Calculations on an In atom (bonded to 6 O; to 5 O without the defect; 3.90 Å from the defect) at an O vacancy holding one H (charge -1; as H on metal; the missing O was bonded to 1 In and 2 Ga; nearest metals In at 1.5 Å, Ga at 1.7 Å, Ga at 2.7 Å, Ga at 3.5 Å and In at 3.7 Å) in amorphous oxide of In and Ga in the atomic ratio 1:1 with LAK on r2SCAN geometries (remark: such values missed their lab check, which had only other elements; a learned potential made the glass; metals trap two of the electrons, and in HSE06 such forms are almost never as stable as charge +1) yield a nuclear quadrupole interaction constant C_Q(¹¹⁵In) of 239 MHz. With rev-vdW-DF2, we obtain for pseudomorphic V on Fe(110) (remark: the same calculation in r2SCAN+rVV10 missed its lab check on wetting) a ΔE per atom for adding monolayer 1 from unstrained bulk metal (< 0 for wetting) of 0.00 eV, a layer 2 addition energy per atom, relative to the equilibrium bulk metal of -0.12 eV, a layer 3 addition energy per atom, relative to the equilibrium bulk metal of 0.04 eV, a formation energy of the first monolayer per unit area, from the bulk metal and the bare substrate of 0.00 J/m2 and a ΔE_bury per atom (first ML beneath one substrate layer) of -0.26 eV. Calculations on a lithium-for-magnesium substitution in B1 magnesium monoxide (in its lowest form at each charge) with HSE06 (remark: the supercell may bias an open shell's anisotropy; a charge isn't stable at this strain; not checked against measurements) yield a strain-induced change in formation energy of the defect in charge state +1 with the Fermi level at the valence band maximum, most favourable orientation, (001) biaxial strain of -2% of 71 meV. With PBEsol (partly with r2SCAN force constants) + Boltzmann transport (3- and 4-phonon scattering), we obtain for wurtzite BeO (space group P63mc) (averaged over directions) (remark: not checked against measurements) an isotopically pure lattice thermal conductivity at 300 K of 379 W/mK.